Q: What does LDA+U give for Mo substituting for Zn in ZnN6 (C2) (12.5% Mo)?
A: The cell spin magnetic moment is 2 Bohr magnetons and the highest spin moment of any atom is 1.265 Bohr magnetons.

Q: What does DFT-HSE06 give for the neutral mercury vacancy (V_{Hg}) (site 2 of 3) in trigonal Cd₂Hg₃ZnSe₆ (P3m1, trigonal) (simulation box of 36 atoms) (remark: doubtful)?
A: The cell spin magnetic moment is 0.000 Bohr magnetons.

Q: What does r2SCAN+rVV10 give for the neutral oxygen vacancy (V_{O}) (1-fold site) in tetragonal RbNbAsO₅Cl (P4/nmm, tetragonal) (simulation box of 36 atoms)?
A: The cell spin magnetic moment is 2 Bohr magnetons and the highest spin moment of any atom is 1.113 Bohr magnetons.

Task: estimate the DFT-r2SCAN result for P substituting for O (site 3 of 4) in La3AlO6 (Cmc21) (1 in 24).
Answer: cell spin magnetic moment 1 Bohr magnetons and highest spin moment of any atom 0.411 Bohr magnetons

Q: What does r2SCAN+D3(BJ)-ATM give for aluminum at the copper position (Al_{Cu}) in orthorhombic copper germanate (Pmma, orthorhombic) (site fraction 1/8) (remark: not the ground state)?
A: The cell spin magnetic moment is 6 Bohr magnetons and the highest spin moment of any atom is 0.680 Bohr magnetons.

Q: What does DFT-r2SCAN give for a neutral H vacancy (6-fold site) in Cs2MgH4 (I4/mmm) (63-atom cell)?
A: The cell spin magnetic moment is 1 Bohr magnetons and the highest spin moment of any atom is 0.023 Bohr magnetons.

Q: What does DFT-PBEsol give for sulfur at the oxygen position (S_{O}) (2-fold site) in monoclinic Sc₂V₂O₇ (C2/m, monoclinic) (S doping level: 3.57%)?
A: The cell spin magnetic moment is 8 Bohr magnetons and the highest spin moment of any atom is 0.816 Bohr magnetons.

Q: What does OFR2 give for tetragonal Be₃Cd₁₂As₂Se₁₃ (I4̄, tetragonal) (dopants on mutually distant sites) (remark: doubtful: the moment doesn't fit the electron count, so bands are partly filled on this k-mesh)?
A: The cell spin magnetic moment is 1.796 Bohr magnetons and the highest spin moment of any atom is 0.188 Bohr magnetons.

Q: What does DFT-HSE06 give for Na substituting for Ba (site 2 of 2) in Ba2ZnO3 (C2/c) (1 in 8)?
A: The cell spin magnetic moment is 1 Bohr magnetons and the highest spin moment of any atom is 0.175 Bohr magnetons.

Q: What does DFT-r2SCAN give for niobium at the indium position (Nb_{In}) (site 2 of 2) in monoclinic indium vanadate (C2/m, monoclinic) (site fraction 1/4)?
A: The cell spin magnetic moment is 2 Bohr magnetons and the highest spin moment of any atom is 0.592 Bohr magnetons.

Task: estimate the PBEsol+U+SOC result for carbon at the nitrogen position (C_{N}) in tetragonal uranium nitride chloride (P4/nmm, tetragonal) (site fraction 1/8).
Answer: cell spin magnetic moment 10.63 Bohr magnetons, highest spin moment of any atom 1.401 Bohr magnetons and max. abs. orbital moment on a single atom 2.115 Bohr magnetons

Q: What does TPSSh give for a neutral Se-on-Ag antisite (next to 3 Ag, 3 Se and 1 Te) in SrAg2SeTe (P3m1) (30-atom cell) (remark: doubtful)?
A: The cell spin magnetic moment is 0.001 Bohr magnetons and the highest spin moment of any atom is 0.005 Bohr magnetons.

Q: What does DFT (LDA) give for the neutral nitrogen vacancy (V_{N}) (next to 4 In) in rhombohedral ordered In₀.₅Al₀.₅N (R3m, rhombohedral) (simulation box of 32 atoms) (remark: doubtful)?
A: The cell spin magnetic moment is 0.051 Bohr magnetons and the highest spin moment of any atom is 0.005 Bohr magnetons.

Q: What does r2SCAN+rVV10 give for chromium at the mercury position (Cr_{Hg}) in orthorhombic Cu₂HgSiS₄ (Pmn2₁, orthorhombic) (site fraction 1/4)?
A: The cell spin magnetic moment is 4 Bohr magnetons and the highest spin moment of any atom is 3.515 Bohr magnetons.

Q: What does r2SCAN+D3(BJ)-ATM give for a neutral Cd vacancy (site 4 of 6) in Cd6STe5 (P3m1) (36-atom cell) (remark: doubtful: the moment doesn't fit the electron count, so bands are partly filled on this k-mesh)?
A: The cell spin magnetic moment is 1.109 Bohr magnetons and the highest spin moment of any atom is 0.193 Bohr magnetons.

Q: What does DFT-r2SCAN give for indium at the magnesium position (In_{Mg}) in orthorhombic Mg₂PN₃ (Cmc2₁, orthorhombic) (site fraction 1/16)?
A: The cell spin magnetic moment is 1 Bohr magnetons and the highest spin moment of any atom is 0.169 Bohr magnetons.